Simulation summary

| Formula | Case | Method | Remark | Quadrupole coupling C_Q of ¹⁷O [MHz] | Field-gradient asymmetry η |
|---|---|---|---|---|---|
| low-density a-InGaZnO₄ (ρ = 4.75 g/cm³) | O atom (bonded to 2 In and 2 Ga; 2.95 Å from the defect) at an O vacancy holding one H (charge +1; as H on metal; the missing O was bonded to 3 In; nearest metals In at 1.9 Å, In at 2.1 Å, In at 2.1 Å, Zn at 3.2 Å and Zn at 3.4 Å) | r²SCAN | such values missed their lab check; a learned potential made the glass | 1.91 | 0.88 |
| amorphous Ga-Zn oxide (Ga:Zn = 1:5) | O atom (bonded to 1 Ga and 3 Zn; 2.81 Å from the defect) at interstitial H (charge -1; as H on metal; nearest metals Zn at 1.6 Å, Zn at 1.8 Å, Zn at 2.6 Å, Ga at 2.9 Å and Zn at 3.2 Å) | r²SCAN | such values missed their lab check; a learned potential made the glass; usually not the lowest form at this charge | -3.32 | 0.61 |